First-principles data

reaction Al(CH3CH(CH2)CH3)(iPr-amd)* → Al(iPr-amd)* + CH3CH(CH2)CH3* on Al-terminated Ni2Al3(10-11), iPr-amd: N,N'-diisopropylacetamidinate; rev-vdW-DF2 (remark: this method missed its lab check; a much lower path may exist); transition-state energy relative to the adsorbed reactant: 1.25 eV
surface reaction BH$_{3}$_ads → BH$_{2}$_ads + H_ads on Mo(110) with 2.7 × 10¹⁴ cm⁻² of preadsorbed N(CH$_{3}$)$_{2}$, slab cell with a surface area of 1.12 nm²; RPBE//rev-vdW-DF2; transition-state energy relative to the adsorbed reactant: 0.26 eV; transition-state energy relative to the separately adsorbed products: 0.53 eV; E$_{TS}$(covered) − E$_{TS}$(clean), both relative to the gas phase: -0.08 eV
reaction C2* → 2 C* on Al/Co-terminated CoAl(110) precovered with 14.3 Al per nm², slab cell with a surface area of 0.91 nm²; rev-vdW-DF2 (remark: this method missed its lab check on clean surfaces' barriers; an adsorbed state may be short-lived; the barrier may be too high, as the path starts above the reactants' lowest state; the surface itself rearranges); transition-state energy relative to the adsorbed reactant: 1.00 eV
reaction Al(iPr-amd)(C2H5)* → Al(iPr-amd)* + C2H5* on Al/Cu-terminated θ-CuAl2(101), iPr-amd: N,N'-diisopropylacetamidinate; r2SCAN+rVV10//rev-vdW-DF2 (remark: the same calculation in rev-vdW-DF2 missed its lab check); transition-state energy relative to the adsorbed reactant: 0.93 eV
the reaction SiH3Cl* → SiH3* + Cl* on Si-terminated tetragonal MoSi2(112) precovered with 16.9 F per nm², 1.24 nm² cell; optB88-vdW//rev-vdW-DF2 (remark: the same calculation in rev-vdW-DF2 missed its lab check on clean surfaces' barriers; the surface itself rearranges; the layer has a lower arrangement that the search missed; may include a further rebuilding of the surface); transition-state energy relative to the adsorbed reactant: 2.87 eV
reaction NiCp2* → Ni(Cp)* + (Cp)* on Ni/Si-terminated NiSi(111) precovered with 5.2 CH3 per nm², slab cell with a surface area of 1.54 nm²; RPBE//rev-vdW-DF2 (remark: a lower path, on which other bonds change too, may exist; DFT didn't follow the whole path; the saddle is mainly another motion than the bond's breaking; the reactant is unbound in this method, so this means little); transition-state energy relative to the adsorbed reactant: 2.60 eV
SiHCl$_{3}$* → SiHCl$_{2}$* + Cl* on Br-precovered, Si-terminated NbSi$_{2}$(10-12) (6.5 Br/nm²), slab cell with a surface area of 1.53 nm²; rev-vdW-DF2 (remark: this method missed its lab check on clean surfaces' barriers; the surface itself rearranges; the layer rearranges into a higher form than its reference, and a lower one may exist); transition-state energy relative to the adsorbed reactant: 2.79 eV; transition-state energy relative to the separately adsorbed products: 2.10 eV; E$_{TS}$ relative to the gas-phase reactant: 2.46 eV
the reaction (CH3)2NNH2* → CH3N(CH2)NH2* + H* on Rh(111) precovered with 1.9 (MeCp) per nm², 1.57 nm² cell; RPBE//rev-vdW-DF2 (remark: the reactant is unbound in this method, so this means little); transition-state energy relative to the adsorbed reactant: 0.90 eV
C$_{2}$H$_{2}$* dissociation to CHC* and H* on C54-phase TiSi$_{2}$(131) with mixed Si/Ti termination (indexed with a < b < c); RPBE//rev-vdW-DF2; transition-state energy relative to the adsorbed reactant: 1.52 eV; E$_{TS}$ relative to the gas-phase reactant: -0.73 eV
reaction Ti(CH3CH(CH3)O)2* → Ti(CH3CH(CH3)O)(CH3C(CH3)O)* + H* on Si/Ti-terminated Ti5Si3(0001); r2SCAN+rVV10//rev-vdW-DF2 (remark: the same calculation in rev-vdW-DF2 missed its lab check; run without spin, with rev-vdW-DF2's change with spin added; the program warned about an electronic state); transition-state energy relative to the adsorbed reactant: 0.35 eV
fragmentation of the cyclic adsorbate C(CH$_{3}$)(SiCl)CHCHCHCH into methyl-Cp and SiCl adspecies on the silicon-terminated (011) facet of PtSi in the b < a < c setting; optB88-vdW//rev-vdW-DF2 (remark: the same calculation in rev-vdW-DF2 missed its lab check; the surface itself rearranges); transition-state energy relative to the adsorbed reactant: 0.54 eV
the reaction Al(CH3)* → Al* + CH3* on Al-terminated NiAl(100); RPBE//rev-vdW-DF2 (remark: only an estimate, as no saddle converged); transition-state energy relative to the adsorbed reactant: 1.11 eV